## a-SiOₓ (x = 1.75, Si40O70 model), one H2O molecule, saddle point at a single cell's diffusion bottleneck, in an Si7O6 ring, centered 1.98 Å from the closest atom of the guest-free glass, closest contact d(H–O) = 1.80 Å
r²SCAN+rVV10 results
remark: the glass is a bond-switching model
highest harmonic frequency from the guest-only partial Hessian: 3780 1/cm
harmonic wavenumber ν̃ of the 2nd highest guest mode in a rigid glass matrix: 3690 1/cm
harmonic wavenumber ν̃ of the 3rd highest guest mode in a rigid glass matrix: 1650 1/cm
4th highest harmonic normal-mode frequency of the gas species with the glass network fixed: 510 1/cm
5th highest harmonic normal-mode frequency of the gas species with the glass network fixed: 460 1/cm
6th highest harmonic normal-mode frequency of the gas species with the glass network fixed: 380 1/cm

## amorphous SiO2 with 4.1 OH per nm², MoO2Cl2 adsorbed on a full inhibitor layer of aniline (bound by aniline + OH* → C6H6N* + H2O; 3.4 per nm²), 1.45 nm² cell
transition-state theory on ωB97M-V//r²SCAN+rVV10 results
remark: not checked against measurements; one patch of a glass that a learned potential made; the slab has a lower form; with estimated vibrations
Arrhenius activation energy for molecular desorption (400 °C): 0.48 eV
log10(k_des/s⁻¹) for molecular desorption at 250 °C: 11.7
log10(k_des/s⁻¹) for molecular desorption at 400 °C: 12.8

## hydroxylated (0001) surface of wurtzite ZnO with 5.6 bridging OH groups per nm², Zn atom (in C2H5Zn; bonded to C, and to 2 O of the surface) of the adsorbed product of the step O-H* + ZnEt2 → O-ZnEt* + C2H6, θ = 0.92 nm⁻²
r²SCAN+rVV10 results
remark: the slab has an unscreened polarization field; the product may have lower forms
bond length d(Zn-C): 1.96 Å
distance from Zn to the nearest surface O atom: 1.87 Å
max. Zn-O bond length (adsorbate-substrate): 2.02 Å
z − z(top heavy atom of the adsorbate-free surface): 1.2 Å

## amorphous multicomponent oxide with In, Ga and Zn cations in a mole ratio of 4:1:1, O atom (bonded to 1 In and 2 Ga at 1.88 to 2.30 Å), quenched sample no. 1, free of defects
HSE06 on r²SCAN geometries results
remark: such values missed their lab check; a learned potential made the glass
¹⁷O C_Q: 4.17 MHz

## Al/Co-terminated CoAl(110) with adsorbed CH3C(N)NC
rev-vdW-DF2 results
remark: this method missed its lab check; the program warned about an electronic state
formation energy E_f with respect to gaseous CH4, NH3 and H2: 3.23 eV

## Si (Fd-3m) with Al on 1.85% of the Si sites (9.2×10²⁰ cm⁻³), periodic array of neutral dopants, at the undoped r2SCAN lattice, no spin-orbit coupling
TASK on r²SCAN geometries results
remark: the same calculation in HSE06 missed its lab check
calculated ΔEg on doping (host-like band edges): -0.105 eV

## zinc-blende GeSi (space group F-43m), Mg on Ge's site, ordered model, charge -2, no free-carrier scattering, 1e20 defects/cm³
r²SCAN + T-matrix and Boltzmann transport results
remark: this method missed its lab check on dopants that give free carriers; the change in the bonds probably reaches beyond the atoms calculated; the real, disordered material conducts heat much less well
average inverse relaxation time for phonon-defect scattering at 0.5 THz: 0.031 ns⁻¹
average inverse relaxation time for phonon-defect scattering at 1 THz: 0.51 ns⁻¹
average inverse relaxation time for phonon-defect scattering at 1.5 THz: 3.0 ns⁻¹
average inverse relaxation time for phonon-defect scattering at 2 THz: 15 ns⁻¹
average inverse relaxation time for phonon-defect scattering at 3 THz: 110 ns⁻¹
average inverse relaxation time for phonon-defect scattering at 4 THz: 57 ns⁻¹

## aqueous conversion of [Ru(NH3)(OH)4(H2O)] (octahedral, triplet) to [Ru(NH3)(OH)4(H2O)] (octahedral, singlet)
PBE0-D3(BJ)/SMD//B3LYP-D4 with no outer waters results
remark: not checked against measurements
standard free energy change ΔG° at 25 °C: 29.2 kJ/mol

## gaseous HfCl(NH3), name: amminechlorohafnium
PBE0-D3(BJ)//ωB97X-D3(BJ) results
remark: not checked against measurements
vertical ionization potential: 5.89 eV
adiabatic ionization energy (AIE): 5.80 eV
VEA: 0.23 eV

## gaseous BH2(NEt2), name: (diethylamino)borane
ωB97M-V//ωB97X-D3(BJ) results
energy of the relaxed cation relative to the cation at the neutral geometry: -0.39 eV

## atomic F adsorbed on bare amorphous Al2O3, coverage 0.90 per nm²
r²SCAN+rVV10 results
remark: not checked against measurements; one small patch, and a learned potential made the glass; a bond of the surface opens
electronic adsorption energy ΔE_ads, exothermic negative: -3.33 eV
binding energy relative to ½ F2 (negative = more stable than ½ F2): -2.47 eV

## bare Cu(111) slab, In atom (bonded to 3 C, and to 3 Cu of the surface) of intact adsorbed InMe3, θ = 1.14 nm⁻²
r²SCAN ΔSCF on r²SCAN+rVV10 geometries results
remark: not checked against measurements; at best metastable, as a reacted form is lower
core-level In 3d5/2 binding-energy shift (relative to In bonded to 3 C in gaseous InMe3, after adding the adsorbate-free surface's work function): -2.61 eV
initial-state part of the In 3d5/2 shift (relative to In bonded to 3 C in gaseous InMe3, after adding the adsorbate-free surface's work function): 0.14 eV
final-state (screening) part of the In 3d5/2 shift (relative to In bonded to 3 C in gaseous InMe3, after adding the adsorbate-free surface's work function): -2.75 eV

## dissociative electron attachment to gas-phase SiF2Br yielding Br⁻ and SiF2
PBE0-D3(BJ)//ωB97X-D3(BJ) results
remark: not checked against measurements
thermochemical reaction threshold ΔE(0 K): -1.14 eV

## m-Hf0.5Zr0.5O2 (-111) slab in vacuum (P21/c, 5 cation layers), alternating Hf and Zr planes, 1 HF adsorbed per 44 Å² cell on each surface
r²SCAN on r²SCAN+rVV10 geometries results
remark: not checked against measurements; sensitive to the arrangement of H
absolute difference in E_vac between the top and bottom surfaces: 0.08 eV

## fluorinated β-Ga2O3(010) with 11.6 F/nm², reaction Ga(CH3)2* + F* + Al(CH3)3(g) → Ga(CH3)3* + AlF(CH3)2(g) at a top Ga atom (originally bonded to 3 F and 2 O), 1.37 nm² surface cell
rev-vdW-DF2//r²SCAN+rVV10 results
remark: not checked against measurements; a state may be metastable; the surface is metastable, as it has a lower form
reaction energy for uptake of the ligand: -0.25 eV

## melt-quenched amorphous InGaZnO4 (quench rate 270 K/ps), Ga atom (neighbours O at 1.83, 1.83 and 1.84 Å; H at 1.64 Å; nearest metal Zn at 2.93 Å; 1.64 Å from the defect) at an O vacancy holding one H (charge +1; as H on metal; the missing O was bonded to 1 Ga and 3 Zn; nearest metals Ga at 1.8 Å, Zn at 2.1 Å, Zn at 2.3 Å, Zn at 2.8 Å and Zn at 2.9 Å)
HSE06 ΔSCF on r²SCAN geometries results
remark: not checked against measurements; a learned potential made the glass; without the cell's charged background, about 0.2 eV higher per unit of positive charge
Ga 2p core-level shift (CLS) from the mean Ga binding energy in the pristine film: -0.15 eV

## amorphous In-Zn oxide (In:Zn = 1:1), O atom (neighbours Zn at 1.90 Å (which has 4 O), Zn at 2.04 Å (4 O), In at 2.11 Å (6 O), In at 2.21 Å (6 O)), defect-free, quenched sample 1
HSE06 ΔSCF on r²SCAN geometries results
remark: not checked against measurements; a learned potential made the glass
O 1s core-level shift (CLS) from the mean O binding energy in the pristine film: -0.01 eV

## amorphous Si2N2O with 1.7 NH2, 3.4 OH and 3.4 NH per nm², reacted HCl (split into Cl (with no bond to the surface) and H (on N)), θ = 0.85 nm⁻²
r²SCAN on r²SCAN+rVV10 geometries results
remark: one small patch, and a learned potential made the glass; the surface is metastable, as it has a lower form; other products may be lower
change in the vacuum energy level from the adsorbate-free to the adsorbate-covered surface: 0.97 eV

## fully lithiated graphite (LiC6)
HSE results
remark: not checked against measurements
Sharvin conductance per unit area through the (0001) plane: 0.317 ×10¹⁵ S/m²
Sharvin conductance per unit area through the (10-10) plane: 0.704 ×10¹⁵ S/m²
Sharvin conductance per unit area through the (11-20) plane: 0.694 ×10¹⁵ S/m²
Sharvin conductance per unit area through the (10-11) plane: 0.537 ×10¹⁵ S/m²
orientation-averaged ballistic conductance per unit area: 0.588 ×10¹⁵ S/m²

## Al-Ta co-doped Pbcn HfO2 (3.12 cat.% Al, 3.12 cat.% Ta), 0 GPa, Hf30AlTaO64 quasirandom supercell, single configuration
r²SCAN+rVV10 results
Bader charge of Al (average): 2.60 e
Bader charge of Hf (average): 2.74 e
Bader charge of Ta (average): 3.06 e
Bader charge of O (average): -1.37 e

## Si(110) surface with each topmost Si atom bonded to one F atom, etch step (*Si)(*SiF)2SiF + H2O(g) → (*Si)(*SiF)SiF(OH) + *SiHF (H2O breaking the Si-Si chain bond), 1.25 nm² surface cell
HSE06-D3(BJ)//r²SCAN+rVV10 with a CCSD(T) cluster correction results
remark: not checked against measurements
energy of adsorption before reaction (negative = favourable): -0.31 eV
energy of reaction (infinitely separated reactants to product): -0.12 eV

## gas-phase reaction Mg(OiPr)2 → Mg(OH)(OiPr) + propene
transition-state theory on r²SCAN-D4//PBE0-D3(BJ) results
remark: not checked against measurements
decadic logarithm of k∞ in s⁻¹ at a temperature of 200 °C: -14.4
decadic logarithm of k∞ in s⁻¹ at a temperature of 300 °C: -9.5
decadic logarithm of k∞ in s⁻¹ at a temperature of 400 °C: -6.1

## RuSi (space group Pm-3m, #221), B substituting for Si in an off-center position
RPBE + defect scattering theory results
remark: not checked against measurements
specific residual resistivity (dilute limit): 2.36 μΩ cm per at.%

## 4H-SiC, pair made of a boron dopant on a silicon site and a vacancy on the carbon sublattice, 4H polytype, charge -1, C1 symmetry, local vibrational mode: the 2nd highest of 2, mostly of atoms other than the defect's B, in a phonon gap
RPBE at r²SCAN's lattice results
remark: its lab check passed, but had no case like this
harmonic wavenumber: 695 1/cm